* TiTa2Si2C5 (P3m1): r²SCAN-L E_f -0.16 eV atom⁻¹
* orthorhombic VNi2 (Cmcm, no. 63): BLYP (remark: doubtful: it includes the strain energy of another functional's geometry) E_f -0.20 eV atom⁻¹
* triclinic CsAlC2S5O (P1, no. 1): r²SCAN E_f -0.62 eV atom⁻¹
* GaNbO4 (I-4): optPBE-vdW E_f -2.43 eV atom⁻¹